DFT results

PET-OMAD-S (machine-learned potential) run on CaPtP (P6_3/mmc) finished: elastic stiffness c44 = 35.41 GPa, Poisson's ratio (Voigt–Reuss–Hill average) = 0.298, longitudinal sound speed in the polycrystalline material = 4.510 km/s, transverse sound velocity v_t of the polycrystalline aggregate = 2.420 km/s, θ_D from elastic constants = 298.8 K
PBEsol run on RhIn2 (I4/mcm) finished: elastic stiffness c44 = 48.45 GPa, unscreened plasma energy averaged over polarisation directions = 6.625 eV, unscreened plasma energy in the basal plane = 7.257 eV, ω_p ∥ c = 5.135 eV, product of resistivity and electron mean free path, averaged over directions = 9.391 10⁻¹⁶ Ω m², bulk resistivity × MFP, basal plane = 7.954 10⁻¹⁶ Ω m²
PBEsol run on BaSr2CoSi2O8 (P-3m1) finished: elastic stiffness c44 = 36.52 GPa, maximum local spin moment = 2.567 μ_B, Poisson's ratio (Voigt–Reuss–Hill average) = 0.301, longitudinal sound speed in the polycrystalline material = 5.780 km/s, transverse sound velocity v_t of the polycrystalline aggregate = 3.085 km/s, θ_D from elastic constants = 437.3 K
MACE-MPA-0 (machine-learned potential) run on CsRb2Na3P2 (R-3m) finished: elastic stiffness c44 = 5.97 GPa, Poisson's ratio (Voigt–Reuss–Hill average) = 0.281, longitudinal sound speed in the polycrystalline material = 2.821 km/s, transverse sound velocity v_t of the polycrystalline aggregate = 1.558 km/s, θ_D from elastic constants = 154.8 K
PET-MAD-S 1.6 (machine-learned potential) run on In2Ga3As4Sb (R3m) finished: elastic stiffness c44 = 28.25 GPa, Poisson's ratio (Voigt–Reuss–Hill average) = 0.270, Vickers hardness predicted by an empirical model = 4.642 GPa, longitudinal sound speed in the polycrystalline material = 4.237 km/s, transverse sound velocity v_t of the polycrystalline aggregate = 2.380 km/s, θ_D from elastic constants = 265.1 K
BLYP+D3(BJ) run on KN3 (R-3m) finished: elastic stiffness c44 = -4.87 GPa
HSEsol run on MgPtPdAl (F-43m) finished: elastic stiffness c44 = 82.21 GPa, Poisson's ratio (Voigt–Reuss–Hill average) = 0.401
PET-OMat-S (machine-learned potential) run on B3N2P (I-4m2) finished: elastic stiffness c44 = 238.6 GPa, Poisson's ratio (Voigt–Reuss–Hill average) = 0.178, Vickers hardness predicted by an empirical model = 31.55 GPa, longitudinal sound speed in the polycrystalline material = 12.73 km/s, transverse sound velocity v_t of the polycrystalline aggregate = 7.969 km/s, θ_D from elastic constants = 1324 K